Within r²SCAN+rVV10, SiMe3Cl adsorbed on α-cristobalite SiO2(101) with 4.9 Si-CH3 per nm² (coverage 0.61 per nm², intact) (remark: not checked against measurements) is found to have an E_ads (negative for stable adsorption) of -0.32 eV.